Within r²SCAN+rVV10, the reaction SiH4 → SiH3* + H* (dissociative adsorption) on bare α-Al2O3(0001) (lateral cell size 1.37 nm²) (remark: not checked against measurements) is found to have a reactant adsorption energy (negative if bound) of -0.56 eV and a ΔE from the isolated reactants to the product at the lowest-energy site found of -1.11 eV.
Within r²SCAN on HSE06 geometries, the point defect Mo_i in wurtzite gallium nitride (P6_3mc, #186) (charge +2, spin 1, about Cs symmetry, nucleus: Ga with 4 N at 1.83 to 2.06 Å and 1 Mo at 2.43 Å, 2.43 Å from the atom with the most spin, mean of 2 alike) is found to have a ⁶⁹Ga quadrupole coupling constant of -59.3 MHz and an atomic spin population (Voronoi partitioning) of 0.024 electrons.
Within transition-state theory on rev-vdW-DF2//r²SCAN+rVV10, the ligand transfer F* + AlCl(CH3)2 → CH3* + AlFCl(CH3), which hands CH3 to a top Ti atom (originally bonded to 4 O and 2 F) on fluorinated anatase TiO2 (101) slab with 10.3 F atoms per square nanometre (A = 1.16 nm² per surface cell) (remark: r2SCAN+rVV10 missed its lab check on barriers; a higher saddle may lie on the way; its electronic state is in doubt; the path was followed in a higher electronic state; the products lie above the transition state) is found to have a log10 k (k in s⁻¹) at 150 °C, starting from the adsorbed state of 2.0, a log10 k (k in s⁻¹) at 250 °C, starting from the adsorbed state of 3.6 and a log10 k (k in s⁻¹) at 350 °C, starting from the adsorbed state of 4.8.
The band of the O-H stretch of weakly hydrogen-bonded OH bonded to three La (the higher in wavenumber of 2 such; one mode per cell) at the reacting site before the step O-HfCl3* + H2O → O-HfCl2(OH)* + HCl (earlier: HfCl4 binds at O-H and loses Cl as HCl) on hydroxylated (0001) surface of hexagonal La2O3 with 10.0 OH groups per square nanometer (A_cell = 1.2 nm²) was studied in rev-vdW-DF2 (remark: such values missed their lab check in r2SCAN+rVV10; one of several forms of this termination), where its harmonic frequency ω equals 3605 cm⁻¹.
Within r²SCAN on r²SCAN+rVV10 geometries, Y in place of Hf at the 180° domain wall on (010) in polar orthorhombic (Pca21) HfO2 (with the tetragonal pattern kept and the polar layers in register, at -2% biaxial strain across the polar axis, charge -1, defect at (0, 0, 0) of the non-polar parent's cell, one defect per 52 Å² of wall) (remark: not checked against measurements; the wall is held partway through a step, so it depends on the defects' spacing; uncorrected for its images' field, which can attract the wall) is found to have a defect-to-DW binding energy (positive means attraction) of 0.129 eV.
Within PBE0-D3(BJ)//ωB97X-D3(BJ), the gas-phase protolysis SiH2ClCH3 + H2 → SiH3Cl + CH4 (remark: the same calculation in ωB97M-V missed its lab check on activation energies) is found to have a 298 K activation enthalpy for the singlet channel measured from the separated-reactant asymptote of 255.9 kJ mol⁻¹.
Within ωB97M-V//ωB97X-D3(BJ), the reaction of Pt(CH3O)F5 with CH3OH to form Pt(CH3O)2F4 and HF in the gas phase (remark: this method missed its lab check on activation energies; a species has a lower, rearranged form; one step's saddle wasn't found in DFT; strong spin-orbit coupling is left out) is found to have a relative enthalpy of the triplet transition state for step 2 of 2 at 298 K (separated reactants = 0) of -14.3 kJ mol⁻¹.
the reaction Al(N(CH3)2)(Cp)* → Al(Cp)* + N(CH3)2* on Al-terminated D023-ZrAl3(110) was studied in harmonic transition-state theory on RPBE//rev-vdW-DF2, where its log10 of the rate constant of the forward reaction in s⁻¹ at 200 °C equals 7.0, its log10 of the rate constant of the forward reaction in s⁻¹ at 300 °C equals 8.2, its log10 of the rate constant of the forward reaction in s⁻¹ at 400 °C equals 9.0 and its 300 °C reverse rate constant per site at unit coverages, log10(k/s⁻¹) equals 4.5.
Within r2SCAN, an O vacancy near the interface of HfO2 on GaN(0001) (1.9 Å into the amorphous HfO2 from interface 2, the N face, (000-1), of GaN against HfO2, at a site bonded to 2 Hf) (remark: one site in one model; a nearby site is lower; a lower state of another sort isn't counted; includes a wider rearrangement of the stack; not converged with the cell's size; a lower structure may be missing; the same calculation in HSE06 missed its lab check) is found to have a U_eff (q = +1) of 0.52 eV.
Within RPBE + transition-state theory with a kT/h prefactor, the arsenic dangling bond with two Ga back-bond neighbors near the interface between Al₂O₃ and As-terminated GaAs(001) (0.7 Å into the GaAs from interface 1, the upper As-terminated (001) face of GaAs against Al2O3, total charge 0, reaction: As-H → H in one of that atom's back bonds) (remark: one path at one site in one model; the bonds that change differ from those named; not checked against measurements) is found to have a log₁₀ of the forward reaction rate (s⁻¹) including zero-point energy at 125 °C of -8.4 and a log₁₀ of the forward reaction rate (s⁻¹) including zero-point energy at 400 °C of 0.5.
Within HSE06-D3(BJ)//r²SCAN+rVV10, the etch step (*Si)3SiI + HI(g) → (*Si)2SiI2 + *SiH (HI breaking the Si-Si back bond) on (111) surface of silicon with every outermost atom terminated by a single hydrogen atom (1.15 nm² slab model) (remark: its k-points omit Γ, so the gap may be too wide) is found to have a calculated thin-slab bandgap (before the etch step, surface states included) of 1.85 eV, a vacuum-aligned HOMO level of the starting slab of -5.48 eV, a slab LUMO energy vs. vacuum before the reaction step of -3.63 eV and a calculated gap between the highest occupied and lowest unoccupied levels of the thin slab with adsorbed products, including surface states of 1.89 eV.
One N2 molecule in amorphous Al3O3N network was studied in rev-vdW-DF2 on r²SCAN+rVV10 geometries (remark: not checked against measurements; a learned potential made the glass; for the intact gas, which may also react with the glass), where its solution energy E_sol at the lowest-energy site (gas-phase reference, negative = bound, median over 5 simulation cells) equals 1.85 eV.